Simulation summary

rev-vdW-DF2 predicts that the band of the Hf-O stretch of OH bonded to two Hf (the lower in wavenumber of 2 such; one mode per cell) at the reacting site before the step O-HfCl3* + H2O → O-HfCl2(OH)* + HCl (earlier: HfCl4 binds at O-H and loses Cl as HCl) on hydroxylated monoclinic HfO2(-111), with 2.3 terminal OH and 2.3 bridging OH per nm² (1.3 nm² cell) has a mean length of the stretching bonds of 2.159 Å.

rev-vdW-DF2 predicts that the band of the Si-O stretch of OH bonded to Si (mixed with the bend of OH bonded to Si; motion of the slab's own bonds; the higher in wavenumber of 2 such; one mode per cell) at the reacting site after the step O-H* + SiMe3(OMe) → O-SiMe2(OMe)* + CH4 on a-SiO2 with 4.1 surface OH sites per nm² (1.5 nm² per periodic cell) (remark: one small patch, and a learned potential made the glass; the product may have lower forms) has a mean length of the stretching bonds of 1.610 Å.